First-principles data

* methylated amorphous SiO2 (a model of SiOCH), with 2.8 Si-CH3 and 1.4 OH per nm², carrying the product of C-H* + RuO4 → C-(RuO4·H)*, reaction RuO2(OH)(μ-O)* + H2 → RuHO2(μ-O)* + H2O, 1.45 nm² supercell, gas pressure 10 Pa: transition-state theory on HSE06-D3(BJ)//r2SCAN+rVV10 (remark: not checked against measurements; one patch of a glass that a learned potential made; the slab may have a lower form; with estimated vibrations) log10 of the net turnover frequency in s⁻¹ at 150 °C, neglecting competing reactions -13.0, log10 of the net turnover frequency in s⁻¹ at 250 °C, neglecting competing reactions -10.0, log10 of the net turnover frequency in s⁻¹ at 350 °C, neglecting competing reactions -8.0, log10 of the net turnover frequency in s⁻¹ at 450 °C, neglecting competing reactions -6.5
* amorphous HfO2 film surface with an areal OH density of 6.7/nm², reaction O-H* + Hf(MeCp)2Me2 → O-Hf(MeCp)Me2* + MeCpH (Hf(MeCp)2Me2 = dimethylbis(methylcyclopentadienyl)hafnium) at a full inhibitor layer of aniline (bound by aniline + OH* → C6H6N* + H2O; 4.2 per nm²), less one molecule per cell,, 1.19 nm² supercell, gas pressure 10 Pa: transition-state theory on rev-vdW-DF2//r2SCAN+rVV10 (remark: not checked against measurements; a surface atom is drawn up, over an unknown barrier; an unconfirmed saddle; one patch of a glass that a learned potential made; with estimated vibrations) log10 of the net turnover frequency in s⁻¹ at 150 °C, neglecting competing reactions -29.4, log10 of the net turnover frequency in s⁻¹ at 250 °C, neglecting competing reactions -24.3, log10 of the net turnover frequency in s⁻¹ at 350 °C, neglecting competing reactions -20.8
* amorphous Si3N4 with 4.3 NH2 and 4.3 NH per nm², reaction N-H* + HfCl4 → N-HfCl3* + HCl at a full inhibitor layer of 1,2,4-triazole (bound by triazole + NH2* → C2H2N3* + NH3; 3.4 per nm²), 1.16 nm² cell, gas at 10 Pa: transition-state theory on rev-vdW-DF2//r2SCAN+rVV10 (remark: not checked against measurements; its edge-sharing tetrahedra may be unusually reactive; one patch of a glass that a learned potential made; the slab has a lower form; with estimated vibrations) log10 of the net turnover frequency in s⁻¹ at 150 °C, neglecting competing reactions -10.1, log10 of the net turnover frequency in s⁻¹ at 250 °C, neglecting competing reactions -6.8, log10 of the net turnover frequency in s⁻¹ at 350 °C, neglecting competing reactions -5.8
* H-passivated Si(100)-2×1 with each dimer atom bonded to one H, reaction Si-H* + BuPO3H2 → Si-O2P(OH)Bu* + H2 (BuPO3H2 = butylphosphonic acid), 1.18 nm² supercell, gas pressure 10 Pa: transition-state theory on r2SCAN+rVV10 (remark: this method missed its lab check on sticking probabilities) log10 of the net turnover frequency in s⁻¹ at 150 °C, neglecting competing reactions -4.0, log10 of the net turnover frequency in s⁻¹ at 250 °C, neglecting competing reactions -3.8, log10 of the net turnover frequency in s⁻¹ at 350 °C, neglecting competing reactions -3.6, log10 of the net turnover frequency in s⁻¹ at 450 °C, neglecting competing reactions -3.5
* bare tungsten(110), reaction Hf(OtBu)4 → C16H35HfO4* + H* (by C-H scission; Hf(OtBu)4 = tetrakis(tert-butoxo)hafnium) at a full inhibitor layer of bis(dimethylamino)dimethylsilane (bound by SiMe2(NMe2)2 → SiC4H12N* + C2H6N*; 1.3 per nm²), less one molecule per cell,, 1.48 nm² supercell, gas pressure 10 Pa: transition-state theory on rev-vdW-DF2//r2SCAN+rVV10 (remark: not checked against measurements; assumes that the H is carried off; crowded by its periodic images; with estimated vibrations) log10 of the net turnover frequency in s⁻¹ at 150 °C, neglecting competing reactions -5.9, log10 of the net turnover frequency in s⁻¹ at 250 °C, neglecting competing reactions -6.2, log10 of the net turnover frequency in s⁻¹ at 350 °C, neglecting competing reactions -6.3
* bare molybdenum(110), reaction MoO2Cl2 → MoO2Cl* + Cl* at a full inhibitor layer of trimethoxy(propyl)silane (bound by Si(nPr)(OMe)3 → SiC5H13O2* + CH2O* + ½ H2; 2.0 per nm²), 1.54 nm² supercell, gas pressure 10 Pa: transition-state theory on r2SCAN+rVV10 (remark: not checked against measurements; from a constrained structure, not a true saddle; the adsorbed precursor is ionized, so this holds only at about one per cell; the inhibitors move aside, over an unknown barrier; the product can fall back, so it assumes a further step that takes 1 s; the top may be a constrained point on the way into the layer; with estimated vibrations) log10 of the net turnover frequency in s⁻¹ at 250 °C, neglecting competing reactions 3.7, log10 of the net turnover frequency in s⁻¹ at 400 °C, neglecting competing reactions 2.9, log10 of the net turnover frequency in s⁻¹ at 550 °C, neglecting competing reactions 1.6
* bare copper(111), reaction HfCp(NMe2)3 → Hf(C5H5)(NMe2)2* + NMe2* (HfCp(NMe2)3 = (cyclopentadienyl)tris(dimethylamido)hafnium) at a full inhibitor layer of methanethiol (bound by MeSH → CH3S* + ½ H2; 6.1 per nm²), less one molecule per cell,, 1.48 nm² supercell, gas pressure 10 Pa: transition-state theory on rev-vdW-DF2//r2SCAN+rVV10 (remark: not checked against measurements; an unconfirmed saddle; the inhibitors move aside, over an unknown barrier; the product can fall back, so it assumes a further step that takes 1 s; with estimated vibrations) log10 of the net turnover frequency in s⁻¹ at 150 °C, neglecting competing reactions -22.7, log10 of the net turnover frequency in s⁻¹ at 250 °C, neglecting competing reactions -21.7, log10 of the net turnover frequency in s⁻¹ at 350 °C, neglecting competing reactions -20.9
* amorphous Al2O3 film surface with an areal OH density of 7.2/nm², reaction Hacac → acac* + H* (by O-H scission; Hacac = acetylacetone (enol)), 1.11 nm² supercell, gas pressure 10 Pa: transition-state theory on r2SCAN+rVV10 (remark: this method missed its lab check on sticking probabilities; a lower path may exist; one patch of a glass that a learned potential made; the product can fall back, so it assumes a further step that takes 1 s; the slab has a lower form; with estimated vibrations) log10 of the net turnover frequency in s⁻¹ at 150 °C, neglecting competing reactions -3.5, log10 of the net turnover frequency in s⁻¹ at 250 °C, neglecting competing reactions -4.6, log10 of the net turnover frequency in s⁻¹ at 350 °C, neglecting competing reactions -6.2, log10 of the net turnover frequency in s⁻¹ at 450 °C, neglecting competing reactions -7.4
* bare ruthenium(0001), reaction RuCpEt(CO)2 → Ru(C5H5)Et(CO)* + CO* (RuCpEt(CO)2 = dicarbonyl(cyclopentadienyl)(ethyl)ruthenium) at a full inhibitor layer of butanethiol (bound by BuSH → C4H9S* + ½ H2; 5.7 per nm²), 1.57 nm² supercell, gas pressure 10 Pa: transition-state theory on r2SCAN+rVV10 (remark: not checked against measurements; a structure isn't fully relaxed; a surface atom is drawn up, over an unknown barrier; from a constrained structure, not a true saddle; the final products' energy is unknown; the inhibitors move aside, over an unknown barrier; with estimated vibrations) log10 of the net turnover frequency in s⁻¹ at 150 °C, neglecting competing reactions -62.6, log10 of the net turnover frequency in s⁻¹ at 250 °C, neglecting competing reactions -51.2, log10 of the net turnover frequency in s⁻¹ at 350 °C, neglecting competing reactions -43.4
* bare platinum(111), reaction HfI4 → HfI3* + I*, 1.07 nm² supercell, gas pressure 10 Pa: transition-state theory on optB88-vdW//r2SCAN+rVV10 (remark: r2SCAN+rVV10 missed its lab check on sticking probabilities; its electronic state is in doubt; the product can fall back, so it assumes a further step that takes 1 s) log10 of the net turnover frequency in s⁻¹ at 150 °C, neglecting competing reactions 2.8, log10 of the net turnover frequency in s⁻¹ at 250 °C, neglecting competing reactions 2.3, log10 of the net turnover frequency in s⁻¹ at 350 °C, neglecting competing reactions 1.8, log10 of the net turnover frequency in s⁻¹ at 450 °C, neglecting competing reactions 1.6
* bare TiN(100), reaction Ru(PhEt)(Et-chd) → Ru(PhEt)* + Et-chd* (Ru(PhEt)(Et-chd) = (1-ethyl-1,4-cyclohexadiene)(ethylbenzene)ruthenium) at a full inhibitor layer of acetylacetone (enol) (bound by Hacac → C5H7O2* + ½ H2; 3.4 per nm²), 1.78 nm² cell, gas at 10 Pa: transition-state theory on r2SCAN+rVV10 (remark: not checked against measurements; a surface atom is drawn up, over an unknown barrier; from a constrained structure, not a true saddle; its electronic state is in doubt; the final products' energy is unknown; with estimated vibrations) log10 of the net turnover frequency in s⁻¹ at 150 °C, neglecting competing reactions -75.5, log10 of the net turnover frequency in s⁻¹ at 250 °C, neglecting competing reactions -61.3, log10 of the net turnover frequency in s⁻¹ at 350 °C, neglecting competing reactions -51.7
* amorphous TiO2 film surface with an areal OH density of 4.1/nm², reaction AcOH → OAc* + H* (by O-H scission; AcOH = acetic acid), 1.46 nm² supercell, gas pressure 10 Pa: transition-state theory on ωB97M-V//r2SCAN+rVV10 (remark: r2SCAN+rVV10 missed its lab check on sticking probabilities; one patch of a glass that a learned potential made; the product can fall back, so it assumes a further step that takes 1 s; with estimated vibrations) log10 of the net turnover frequency in s⁻¹ at 150 °C, neglecting competing reactions -1.0, log10 of the net turnover frequency in s⁻¹ at 250 °C, neglecting competing reactions -3.1, log10 of the net turnover frequency in s⁻¹ at 350 °C, neglecting competing reactions -4.9, log10 of the net turnover frequency in s⁻¹ at 450 °C, neglecting competing reactions -6.3